First-principles data

crystal  case  theory  remark  result
interstitial H in amorphous In-Ga-Zn oxide (In:Ga:Zn = 1:4:1)  174-atom sample no. 6  HSE06 + transition-state theory with r2SCAN prefactors  a learned potential made the glass; the activation energy is too high, to judge by measurements  common logarithm of the defect's diffusion coefficient in cm² s⁻¹, charge state +1, 100 °C -19.3; common logarithm of the defect's diffusion coefficient in cm² s⁻¹, charge state +1, 200 °C -15.4; common logarithm of the defect's diffusion coefficient in cm² s⁻¹, charge state +1, 300 °C -12.9; common logarithm of the defect's diffusion coefficient in cm² s⁻¹, charge state +1, 400 °C -11.1
H_i in a-In-Sn-Zn-O (In:Sn:Zn = 3:1:2)  S2 (145-atom structural model)  DD-PBE0 + transition-state theory with r2SCAN prefactors  a learned potential made the glass; the activation energy is too high, to judge by measurements on In-Ga-Zn oxides  common logarithm of the defect's diffusion coefficient in cm² s⁻¹, charge state +1, 100 °C -15.2; common logarithm of the defect's diffusion coefficient in cm² s⁻¹, charge state +1, 200 °C -12.4; common logarithm of the defect's diffusion coefficient in cm² s⁻¹, charge state +1, 300 °C -10.7; common logarithm of the defect's diffusion coefficient in cm² s⁻¹, charge state +1, 400 °C -9.4
H_i in a-In-Ga-Zn-O (In:Ga:Zn = 4:1:1)  S3 (174-atom structural model)  r2SCAN + transition-state theory  a learned potential made the glass; the activation energy is too high, to judge by measurements  common logarithm of the defect's diffusion coefficient in cm² s⁻¹, charge state +1, 100 °C -17.7; common logarithm of the defect's diffusion coefficient in cm² s⁻¹, charge state +1, 200 °C -14.3; common logarithm of the defect's diffusion coefficient in cm² s⁻¹, charge state +1, 300 °C -12.2; common logarithm of the defect's diffusion coefficient in cm² s⁻¹, charge state +1, 400 °C -10.7
interstitial H atom in amorphous InGaSnZnO of composition In:Ga:Sn:Zn = 2:1:1:2  S2 (145-atom structural model)  r2SCAN + transition-state theory  a learned potential made the glass; the activation energy is too high, to judge by measurements on In-Ga-Zn oxides  common logarithm of the defect's diffusion coefficient in cm² s⁻¹, charge state +1, 100 °C -18.6; common logarithm of the defect's diffusion coefficient in cm² s⁻¹, charge state +1, 200 °C -14.9; common logarithm of the defect's diffusion coefficient in cm² s⁻¹, charge state +1, 300 °C -12.5; common logarithm of the defect's diffusion coefficient in cm² s⁻¹, charge state +1, 400 °C -10.8
an O vacancy in amorphous In-Ga oxide (In:Ga = 1:1)  180-atom sample no. 7  HISS + transition-state theory with r2SCAN prefactors  a learned potential made the glass; not checked against measurements; corrected for the glass's own relaxation  base-10 logarithm of the defect diffusivity in cm²/s at 300 °C, Fermi energy at the conduction band edge, with trapping at charge 0 -17.2; base-10 logarithm of the defect diffusivity in cm²/s at 400 °C, Fermi energy at the conduction band edge, with trapping at charge 0 -15.1
interstitial H in amorphous InGaZnO4  168-atom sample no. 5  r2SCAN + transition-state theory  a learned potential made the glass; the activation energy is too high, to judge by measurements  base-10 logarithm of the defect diffusivity in cm²/s at 100 °C, Fermi energy at the conduction band edge, with trapping at charge -1 -16.9; base-10 logarithm of the defect diffusivity in cm²/s at 200 °C, Fermi energy at the conduction band edge, with trapping at charge -1 -13.7; base-10 logarithm of the defect diffusivity in cm²/s at 300 °C, Fermi energy at the conduction band edge, with trapping at charge -1 -11.6
hydrogen interstitial (H_i) in amorphous In-Sn oxide with In:Sn = 9:1  S6 (153-atom structural model)  HSE06 (relaxed in HSE06) + transition-state theory with r2SCAN prefactors  a learned potential made the glass; the activation energy is too high, to judge by measurements on In-Ga-Zn oxides  common logarithm of the defect's diffusion coefficient in cm² s⁻¹, charge state +1, 100 °C -20.1; common logarithm of the defect's diffusion coefficient in cm² s⁻¹, charge state +1, 200 °C -16.1; common logarithm of the defect's diffusion coefficient in cm² s⁻¹, charge state +1, 300 °C -13.4; common logarithm of the defect's diffusion coefficient in cm² s⁻¹, charge state +1, 400 °C -11.6
an O vacancy in amorphous In-Ga-Zn oxide (In:Ga:Zn = 1:1:4)  156-atom sample no. 4  HSE06 (relaxed in HSE06) + transition-state theory with r2SCAN prefactors  a learned potential made the glass; not checked against measurements; corrected for the glass's own relaxation  common logarithm of the defect's diffusion coefficient in cm² s⁻¹, charge state +2, 100 °C -20.2; common logarithm of the defect's diffusion coefficient in cm² s⁻¹, charge state +2, 200 °C -16.2
hydrogen interstitial (H_i) in amorphous In-Hf oxide with In:Hf = 5:1  averaged across samples  DD-PBE0 + transition-state theory with r2SCAN prefactors  a learned potential made the glass; the activation energy is too high, to judge by measurements on In-Ga-Zn oxides  common logarithm of the defect's diffusion coefficient in cm² s⁻¹, charge state +1, 100 °C -17.9; common logarithm of the defect's diffusion coefficient in cm² s⁻¹, charge state +1, 200 °C -14.4; common logarithm of the defect's diffusion coefficient in cm² s⁻¹, charge state +1, 300 °C -12.1; common logarithm of the defect's diffusion coefficient in cm² s⁻¹, charge state +1, 400 °C -10.4
an O vacancy in amorphous In-Ga-Zn oxide (In:Ga:Zn = 1:3:6)  154-atom sample no. 7  DD-PBE0 + transition-state theory with r2SCAN prefactors  a learned potential made the glass; not checked against measurements; corrected for the glass's own relaxation  base-10 logarithm of the defect diffusivity in cm²/s at 100 °C, Fermi energy at the conduction band edge, with trapping at charge 0 -45.3